nickel (Ni) in Fm$\bar{3}$m, cubic, I interstitial migration, FM, in its equilibrium configuration I sits on a Ni lattice site, having kicked out the original Ni atom
functional: PBEsol on rescaled RPBE geometries
remark: not checked against measurements; the lowest interstitial has a host atom off its site, which may take a high barrier to reach; in the undisturbed crystal it would dissolve less, bind to vacancies more strongly and perhaps move faster; the small cell strains the interstitial, raising its energy; the small cell strains the saddle, raising its energy
E$_m$ (3D diffusion, without ZPE): 0.92 eV
ZPE-corrected 3D migration barrier (ZPE from RPBE): 0.92 eV

ruthenium aluminide (RuAl) in Pm$\bar{3}$m, cubic, Br interstitial migration
functional: r2SCAN+rVV10 on rescaled r2SCAN geometries
remark: not checked against measurements; the small cell strains the interstitial, raising its energy; the small cell strains the saddle, raising its energy
E$_m$ (3D diffusion, without ZPE): 0.85 eV
3D diffusion barrier with r2SCAN zero-point correction: 0.83 eV

vanadium disilicide (VSi$_2$) in P6$_2$22, hexagonal, S interstitial migration, the diffusing sulfur pushes a host silicon atom off its site and takes its place along the way
functional: RPBE on rescaled r2SCAN geometries
remark: not checked against measurements; an unconverged hop may be higher; reaching this path from the most stable site may cost more
E$_m$ (3D diffusion, without ZPE): 0.60 eV
3D diffusion barrier with r2SCAN zero-point correction: 0.59 eV